1. SnCSi6 [#160], (0001) plane strained biaxially by +0.5%: GFN1-xTB (tight binding) density of states within about 0.2 eV of the Fermi level 0.260 states/eV per atom, energy relative to the unstrained cell 0.441 meV/atom, mean in-plane stress, positive in tension 0.763 GPa
2. MoVTaO8 [#8], -1% strain applied along the [001] axis: r2SCAN longest distance from V to its first shell of neighbours 1.706 Å, mean transverse strain 0.218 %
3. TiSiC2 [#156]: PBEsol (remark: doubtful) mean electron mass 0.91 m_e
4. NiCoSi [#216], using the PtNiSi cell parameters: PBEsol mean distance to the nearest neighbour 2.401 Å, mean distance from the Co site to its 4 nearest neighbours 2.401 Å
5. TaTi3Si4 [Pmmm]: SCAN (remark: doubtful: it includes the strain energy of another functional's geometry) energy of formation -0.5 eV/atom
6. ordered CsCl0.25Br0.75 [#65], (001) plane strained biaxially by -1.5%: PBE+D4 mean electron mass 0.32 m_e
7. Hg4Se3Te [P3m1]: Stillinger-Weber (force field) (remark: without LO-TO splitting) top optical phonon 212 cm-1
8. BaAg2Ga [R-3m]: PBEsol lattice constant a 4.567 Å, lattice constant c 17.06 Å, density 6.833 g/cm³, mean distance to the nearest neighbour 2.846 Å, shortest distance from Ag to its first shell of neighbours 2.682 Å, longest distance from Ag to its first shell of neighbours 2.814 Å